First-principles data

## SnGeBi2Te5 [R3m]
vdW-DF3-opt1 results
formation energy: -0.19 eV/atom

## TaPtGa [F-43m, #216]
vdW-DF3-opt1 results
remark: doubtful
hole mass (harmonic mean over directions): 0.241 m_e

## monoclinic ordered In₀.₂₅Ga₀.₂₅Al₀.₅P [Cm, monoclinic], under biaxial strain of -4.5% in the (001) plane
DFT-PBEsol results
energy relative to the unstrained cell: 40.53 meV/atom
mean in-plane stress, positive in tension: -6.920 GPa

## NbMnFe [Imma]
DFT (r2SCAN) results
remark: doubtful: a missing or small moment may come from starting with too little spin, or none
formation energy: 0.19 eV/atom